First-principles data

[RPBE ΔSCF on r²SCAN+rVV10 geometries] pristine molybdenum (110) substrate, C atom (bonded to 2 C, and to 3 Mo of the surface; one of 2 alike) of intact adsorbed 3-hexyne, adsorption density 0.89 nm⁻² (remark: its lab check passed, but had no case like this): core-level C 1s binding energy (from the Fermi level, calibrated to one measured line) = 283.90 eV
[PBEsol ΔSCF on r²SCAN+rVV10 geometries] hydroxylated anatase TiO2(001) surface (4.7 terminal OH/nm²), C atom (bonded to 3 H and C; 2.1 Å above the adsorbate-free surface's top heavy atom) of intact adsorbed iPrOH, adsorption density 0.78 nm⁻² (remark: the real surface's full reconstruction is left out): core-level C 1s binding energy (from the vacuum level of the adsorbate-free surface, calibrated to one measured line) = 290.63 eV
[PBEsol ΔSCF on r²SCAN+rVV10 geometries] bare a-InGaZnO4 surface, C atom (in C2H5; bonded to 3 H and C) of reacted AlEt3 (split into C4H10Al (on O) and C2H5 (on Ga)), adsorption density 0.86 nm⁻² (remark: its lab check passed, but had no case like this; one small patch, and a learned potential made the glass; other products may be lower): core-level C 1s binding energy (from the vacuum level of the adsorbate-free surface, calibrated to one measured line) = 290.56 eV
[PBEsol ΔSCF on r²SCAN+rVV10 geometries] Si(100)-p(2×2) (clean, buckled dimers), C atom (bonded to 3 H and C; C-C 1.53 Å; one of 2 alike) of intact adsorbed AlEt3, adsorption density 0.85 nm⁻² (remark: its lab check passed, but had no case like this; at best metastable, as a reacted form is lower): core-level C 1s binding energy (from the vacuum level of the adsorbate-free surface, calibrated to one measured line) = 288.92 eV
[r²SCAN ΔSCF on r²SCAN+rVV10 geometries] dehydrated amorphous SiO2 with strained, exposed Si sites and 1.4 free OH/nm², C atom (bonded to H and 2 N; C-N 1.31 to 1.37 Å) of intact adsorbed 1,2,4-triazole, adsorption density 0.69 nm⁻² (remark: its lab check passed, but had no case like this; one small patch, and a learned potential made the glass; the surface is metastable, as it has a lower form): core-level C 1s binding energy (from the vacuum level of the adsorbate-free surface, calibrated to one measured line) = 293.75 eV
[r²SCAN ΔSCF on r²SCAN+rVV10 geometries] pristine iridium (111) substrate, C atom (bonded to 3 H, and to Ir of the surface) of intact adsorbed CH3, adsorption density 0.98 nm⁻²: core-level C 1s binding energy (from the Fermi level, calibrated to one measured line) = 282.53 eV
[PBEsol ΔSCF on r²SCAN+rVV10 geometries] clean (0001) face of Al2O3 in the alpha phase, C atom (in CH3Al; bonded to 3 H and Al) of reacted AlHMe2 (split into CH3Al (on O), H (on Al) and CH3 (on Al)), adsorption density 0.73 nm⁻² (remark: its lab check passed, but had no case like this; other products may be lower): core-level C 1s binding energy (from the vacuum level of the adsorbate-free surface, calibrated to one measured line) = 288.23 eV
[PBEsol ΔSCF on r²SCAN+rVV10 geometries] pristine GaN(10-10), C atom (in C2H5O; bonded to 2 H, O and C) of reacted EtOH (split into C2H5O (on Ga) and H (on N)), adsorption density 1.01 nm⁻² (remark: its lab check passed, but had no case like this; other products may be lower): core-level C 1s binding energy (from the vacuum level of the adsorbate-free surface, calibrated to one measured line) = 290.55 eV
[LAK ΔSCF on r²SCAN geometries] TiN(001)/amorphous HfO2/TiN(001) with an excess of 5.2 O atoms nm⁻², added C atom (bonded to 1 N at 1.32 Å and 3 Ti at 1.99 to 2.34 Å; in the electrode's outer plane) at interstitial C (in the electrode's outer plane) in a stack (remark: atoms' shifts narrowly missed their lab check; one small model of the interface; the stack has a lower, rebuilt form; includes a wider rearrangement of the stack; atoms move off their sites; the oxide's binding energies are probably too high): core-level C 1s binding energy (from the Fermi level, calibrated to one measured line) = 283.15 eV
[HSE06 ΔSCF on r²SCAN+rVV10 geometries] bare m-HfO2(-111) surface, C atom (bonded to 3 H and Al, and to Hf of the surface) of intact adsorbed AlMe2Cl, adsorption density 0.76 nm⁻² (remark: its lab check passed, but had no case like this): core-level C 1s binding energy (from the vacuum level of the adsorbate-free surface, calibrated to one measured line) = 288.84 eV
[RPBE ΔSCF on r²SCAN+rVV10 geometries] bare CoSi2(111), ending in a Si-Co-Si trilayer, C atom (in CF2; bonded to 2 F, and to Si and Co of the surface) of reacted CF3 (split into CF2 (on Co and Si) and F (on Si)), coverage 0.91 per nm² (remark: its lab check passed, but had no case like this; other products may be lower): core-level C 1s binding energy (from the Fermi level, calibrated to one measured line) = 286.54 eV
[r²SCAN ΔSCF on r²SCAN+rVV10 geometries] bare RuAl(110), C atom (bonded to H, 2 C and Ru, and to Ru of the surface; one of 2 alike) of intact adsorbed RuCp2, coverage 1.00 per nm² (remark: its lab check passed, but had no case like this; at best metastable, as a reacted form is lower): core-level C 1s binding energy (from the Fermi level, calibrated to one measured line) = 284.87 eV
[RPBE ΔSCF on r²SCAN+rVV10 geometries] Ru(0001) surface with a 1/4 ML p(2×2) oxygen adlayer in hcp hollow sites, C atom (bonded to 2 C, and to 2 Ru of the surface; one of 2 alike) of intact adsorbed 3-hexyne, adsorption density 0.99 nm⁻² (remark: its lab check passed, but had no case like this): core-level C 1s binding energy (from the Fermi level, calibrated to one measured line) = 283.61 eV
[r²SCAN ΔSCF on r²SCAN+rVV10 geometries] bare diamond(100), with symmetric dimers (2×1), surface C atom (bonded to 4 C; 0.7 Å below the surface's top heavy atom; one of 16 alike): core-level C 1s binding energy (from the vacuum level, calibrated to one measured line) = 290.90 eV, core-level C 1s binding-energy shift (relative to the substrate's own line) = -0.05 eV, initial-state part of the C 1s shift (relative to the substrate's own line) = -0.06 eV, final-state (screening) part of the C 1s shift (relative to the substrate's own line) = 0.01 eV
[HSE06 ΔSCF on r²SCAN+rVV10 geometries] gaseous trimethyl(pyrrolidino)silane (SiMe3(NC4H8)), C atom (bonded to 3 H and Si; one of 3 alike), free molecule: core-level C 1s binding energy (from the vacuum level, calibrated to one measured line) = 289.59 eV, core-level C 1s binding-energy shift (relative to C bonded to 4 H in gaseous CH4) = -1.25 eV
[RPBE ΔSCF on r²SCAN+rVV10 geometries] bare Cu(111), C atom (bonded to H and 2 N; C-N 1.32 to 1.34 Å) of intact adsorbed 1,2,4-triazole, coverage 1.14 per nm² (remark: its lab check passed, but had no case like this; a charge-transfer final state, so the main line may lie higher): core-level C 1s binding energy (from the Fermi level, calibrated to one measured line) = 286.43 eV
[r²SCAN ΔSCF on r²SCAN+rVV10 geometries] gaseous fluoromethane (CH3F), C atom (bonded to 3 H and F), isolated molecule: core-level C 1s binding energy (from the vacuum level, calibrated to one measured line) = 293.60 eV, core-level C 1s binding-energy shift (relative to C bonded to 4 H in gaseous CH4) = 2.76 eV, initial-state part of the C 1s shift (relative to C bonded to 4 H in gaseous CH4) = 2.55 eV, final-state (screening) part of the C 1s shift (relative to C bonded to 4 H in gaseous CH4) = 0.21 eV
[RPBE ΔSCF on r²SCAN+rVV10 geometries] clean NiSi(010) (Pnma setting, b the shortest axis), C atom (in C4H10AlO; bonded to 3 H and C; one of 2 alike) of reacted AlMe2(OiPr) (split into C4H10AlO (on Ni and Si) and CH3 (on Si)), adsorption density 0.44 nm⁻² (remark: its lab check passed, but had no case like this; the thin slab distorts; the surface is metastable, as it has a lower form; other products may be lower): core-level C 1s binding energy (from the Fermi level, calibrated to one measured line) = 285.00 eV
[PBEsol ΔSCF on r²SCAN+rVV10 geometries] gaseous di-sec-butylamine (HNsBu2), C atom (bonded to 3 H and C; the highest in binding energy of 3 such), free molecule: core-level C 1s binding energy (from the vacuum level, calibrated to one measured line) = 290.55 eV, core-level C 1s binding-energy shift (relative to C bonded to 4 H in gaseous CH4) = -0.29 eV
[PBEsol ΔSCF on r²SCAN+rVV10 geometries] gaseous 1,5-cyclooctadiene (cod), C atom (bonded to 2 H and 2 C; one of 4 alike), isolated molecule: core-level C 1s binding energy (from the vacuum level, calibrated to one measured line) = 290.52 eV, core-level C 1s binding-energy shift (relative to C bonded to 4 H in gaseous CH4) = -0.32 eV
[RPBE ΔSCF on r²SCAN+rVV10 geometries] pristine TiN(100), C atom (bonded to 3 H and C; one of 3 alike) of intact adsorbed AlEt3, adsorption density 0.86 nm⁻² (remark: its lab check passed, but had no case like this; the hole is probably overscreened in this small cell): core-level C 1s binding energy (from the Fermi level, calibrated to one measured line) = 285.61 eV
[r²SCAN ΔSCF on r²SCAN+rVV10 geometries] pristine AlN(10-10), C atom (bonded to 2 H and C, and to Al of the surface) of intact adsorbed C2H4, adsorption density 1.08 nm⁻² (remark: its lab check passed, but had no case like this): core-level C 1s binding energy (from the vacuum level of the adsorbate-free surface, calibrated to one measured line) = 287.89 eV
[r²SCAN ΔSCF on r²SCAN+rVV10 geometries] gaseous (bis(trimethylsilyl)amido)diethylindium (InEt2(hmds)), C atom (bonded to 3 H and C; one of 2 alike), free molecule (remark: its lab check passed, but lacked some of these elements): core-level C 1s binding energy (from the vacuum level, calibrated to one measured line) = 290.22 eV, core-level C 1s binding-energy shift (relative to C bonded to 4 H in gaseous CH4) = -0.62 eV, initial-state part of the C 1s shift (relative to C bonded to 4 H in gaseous CH4) = 0.32 eV, final-state (screening) part of the C 1s shift (relative to C bonded to 4 H in gaseous CH4) = -0.94 eV
[r²SCAN ΔSCF on r²SCAN+rVV10 geometries] pristine (001) facet of C54-type TiSi2, C atom (bonded to 2 O and C, and to Si of the surface) of intact adsorbed acetic acid, adsorption density 0.64 nm⁻² (remark: its lab check passed, but had no case like this; the thin slab distorts; the surface is metastable, as it has a lower form): core-level C 1s binding energy (from the Fermi level, calibrated to one measured line) = 287.28 eV
[RPBE ΔSCF on r²SCAN+rVV10 geometries] gaseous (cyclopentadienyl)tris(dimethylamido)zirconium (ZrCp(NMe2)3), C atom (bonded to 3 H and N; one of 6 alike), isolated molecule (remark: its lab check passed, but lacked some of these elements): core-level C 1s binding energy (from the vacuum level, calibrated to one measured line) = 290.71 eV, core-level C 1s binding-energy shift (relative to C bonded to 4 H in gaseous CH4) = -0.13 eV
[r²SCAN ΔSCF on r²SCAN+rVV10 geometries] β-Si3N4(0001) slab terminated by 6.0 NH2 and 6.0 NH per square nanometer of surface, C atom (in C5HF6O2, which has no bond to the surface; bonded to 3 F and C; one of 2 alike) of reacted hexafluoroacetylacetone (enol) (split into C5HF6O2 (with no bond to the surface) and H (on N)), adsorption density 0.67 nm⁻² (remark: its lab check passed, but had no case like this; other products may be lower): core-level C 1s binding energy (from the vacuum level of the adsorbate-free surface, calibrated to one measured line) = 295.96 eV